Calculated properties

1. single Ag adatom on α-cristobalite SiO2(101) with 2.4 OSiMe3 and 2.4 OH per nm², adsorbed without reacting with the surface: r2SCAN+rVV10 (remark: this method missed its lab check; an atom lies within the surface) energy gain on adsorption of an isolated atom, E(slab) + E(free atom) − E(adatom/slab) 0.46 eV